Cs3KNa2Bi2 (P3m1); r²SCAN+rVV10; distance to the next valence band: 0.00 eV
Tl3TaS4 (I-43m); r²SCAN+rVV10; distance to the next valence band: 0.17 eV
C6H18AsCl2NSi2 (No. 2); r²SCAN+rVV10; distance to the next valence band: 0.02 eV
NaBiWMoO8 (No. 82); r2SCAN; distance to the next valence band: 0.78 eV
C18H10S2 (No. 14); r²SCAN+rVV10; distance to the next valence band: 0.09 eV
LiTiF5 (No. 15); r2SCAN; distance to the next valence band: 0.01 eV
Ca3Ce2ZrP6 (No. 12); r2SCAN; distance to the next valence band: 0.00 eV
FrK5Br6 (No. 12); r²SCAN+rVV10; distance to the next valence band: 0.00 eV
NaCuP2O7 (No. 9); r2SCAN; distance to the next valence band: 0.11 eV
sodium ditungstate (No. 36); r2SCAN; distance to the next valence band: 0.00 eV
C4H6N6O6 (No. 2); r²SCAN+rVV10; distance to the next valence band: 0.19 eV
CaCd2As2 (P-3m1); r2SCAN; distance to the next valence band: 0.00 eV
TlCaPO4 (No. 11); r²SCAN+rVV10; distance to the next valence band: 0.00 eV
Ta3SeIBr6 (No. 156); r²SCAN+rVV10; distance to the next valence band: 0.00 eV
FrAu2As (Cmcm); r²SCAN+rVV10; distance to the next valence band: 0.00 eV
BiTeBr (P63mc); r²SCAN+rVV10; distance to the next valence band: 0.41 eV